First-principles data

an isolated pair of neutral Te and Hg atoms, lowest electronic state found, relative to the separate atoms
functional: scalar-relativistic LDA
remark: not checked against measurements
interaction energy (2.6 Å apart): -0.873 eV

isolated neutral Ca–Hf atom pair, ΔE = E_pair − ΣE_atom, lowest electronic state identified
functional: scalar-relativistic MP2
remark: not checked against measurements; lacks spin-orbit coupling, which matters here
interaction energy (2.8 Å apart): 0.519 eV

isolated neutral He–Lu atom pair, ΔE = E_pair − ΣE_atom, lowest electronic state identified
functional: scalar-relativistic ωB97M-V
remark: not checked against measurements
interaction energy (0.35 Å apart): 649.4 eV
interaction energy (0.4 Å apart): 458.5 eV
interaction energy (0.45 Å apart): 330.9 eV
interaction energy (0.5 Å apart): 242.7 eV
interaction energy (0.6 Å apart): 136.9 eV
interaction energy (0.7 Å apart): 82.30 eV

an isolated pair of neutral He and Kr atoms, lowest electronic state found, relative to the separate atoms
functional: scalar-relativistic Hartree-Fock
remark: the same calculation in r2SCAN missed its lab check on noble gases' repulsion below 80 eV
interaction energy (1.3 Å apart): 10.85 eV
interaction energy (1.4 Å apart): 7.984 eV
interaction energy (1.5 Å apart): 5.833 eV
interaction energy (1.6 Å apart): 4.231 eV
interaction energy (1.8 Å apart): 2.189 eV
interaction energy (2 Å apart): 1.112 eV

isolated neutral Co–Lu atom pair, ΔE = E_pair − ΣE_atom, lowest electronic state identified
functional: scalar-relativistic ωB97M-V
remark: not checked against measurements
interaction energy (0.3 Å apart): 10472.9 eV
interaction energy (0.35 Å apart): 6932.5 eV
interaction energy (0.4 Å apart): 4668.4 eV
interaction energy (0.45 Å apart): 3230.0 eV
interaction energy (0.5 Å apart): 2299.1 eV
interaction energy (0.6 Å apart): 1229.8 eV

isolated neutral Ga–Os atom pair, ΔE = E_pair − ΣE_atom, lowest electronic state identified
functional: scalar-relativistic MP2
remark: not checked against measurements
interaction energy (0.9 Å apart): 282.0 eV

isolated neutral Ar–Pt atom pair, ΔE = E_pair − ΣE_atom, lowest electronic state identified
functional: scalar-relativistic ωB97M-V
remark: not checked against measurements
interaction energy (0.7 Å apart): 636.7 eV
interaction energy (0.8 Å apart): 379.7 eV
interaction energy (0.9 Å apart): 229.8 eV

isolated neutral S–As atom pair, ΔE = E_pair − ΣE_atom, lowest electronic state identified
functional: scalar-relativistic PBE0
remark: not checked against measurements
interaction energy (0.5 Å apart): 1051.2 eV
interaction energy (0.6 Å apart): 580.3 eV
interaction energy (0.7 Å apart): 334.8 eV
interaction energy (0.8 Å apart): 206.5 eV
interaction energy (0.9 Å apart): 133.5 eV
interaction energy (1 Å apart): 87.83 eV

isolated neutral Sb–Pb atom pair, ΔE = E_pair − ΣE_atom, lowest electronic state identified
functional: scalar-relativistic Hartree-Fock
remark: not checked against measurements; lacks spin-orbit coupling, which matters here
interaction energy (2 Å apart): 5.618 eV
interaction energy (2.2 Å apart): 2.166 eV
interaction energy (2.4 Å apart): 0.556 eV

isolated neutral V–Xe atom pair, ΔE = E_pair − ΣE_atom, lowest electronic state identified
functional: scalar-relativistic LDA
remark: not checked against measurements
interaction energy (2.2 Å apart): 0.844 eV
interaction energy (2.4 Å apart): 0.041 eV
interaction energy (2.6 Å apart): -0.227 eV
interaction energy (2.8 Å apart): -0.277 eV
interaction energy (3 Å apart): -0.253 eV

isolated neutral La–W atom pair, ΔE = E_pair − ΣE_atom, lowest electronic state identified
functional: scalar-relativistic ωB97M-V
remark: not checked against measurements
interaction energy (0.9 Å apart): 493.4 eV
interaction energy (1 Å apart): 307.9 eV

isolated neutral K–Xe atom pair, ΔE = E_pair − ΣE_atom, lowest electronic state identified
functional: scalar-relativistic CCSD(T)
remark: not checked against measurements
interaction energy (0.9 Å apart): 281.0 eV
interaction energy (1 Å apart): 197.4 eV
interaction energy (1.1 Å apart): 139.7 eV
interaction energy (1.2 Å apart): 99.16 eV
interaction energy (1.3 Å apart): 71.21 eV
interaction energy (1.4 Å apart): 52.52 eV

isolated neutral S–Ti atom pair, ΔE = E_pair − ΣE_atom, lowest electronic state identified
functional: scalar-relativistic ωB97M-V
remark: not checked against measurements
interaction energy (0.45 Å apart): 1041.5 eV
interaction energy (0.5 Å apart): 781.0 eV
interaction energy (0.6 Å apart): 468.2 eV
interaction energy (0.7 Å apart): 299.2 eV
interaction energy (0.8 Å apart): 187.2 eV
interaction energy (0.9 Å apart): 114.2 eV

isolated neutral Sb–Pt atom pair, ΔE = E_pair − ΣE_atom, lowest electronic state identified
functional: scalar-relativistic LDA
remark: not checked against measurements; lacks spin-orbit coupling, which matters here
interaction energy (2 Å apart): -2.846 eV
interaction energy (2.2 Å apart): -4.590 eV

isolated neutral Kr–Sn atom pair, ΔE = E_pair − ΣE_atom, lowest electronic state identified
functional: scalar-relativistic PBE0
remark: not checked against measurements
interaction energy (1.3 Å apart): 67.58 eV
interaction energy (1.4 Å apart): 46.93 eV
interaction energy (1.5 Å apart): 32.66 eV
interaction energy (1.6 Å apart): 22.72 eV
interaction energy (1.8 Å apart): 10.98 eV
interaction energy (2 Å apart): 5.261 eV

isolated neutral Ar–Lu atom pair, ΔE = E_pair − ΣE_atom, lowest electronic state identified
functional: scalar-relativistic CCSD(T)
remark: not checked against measurements
interaction energy (1.6 Å apart): 15.15 eV
interaction energy (1.8 Å apart): 7.395 eV
interaction energy (2 Å apart): 3.627 eV
interaction energy (2.2 Å apart): 1.851 eV
interaction energy (2.4 Å apart): 1.022 eV
interaction energy (2.6 Å apart): 0.615 eV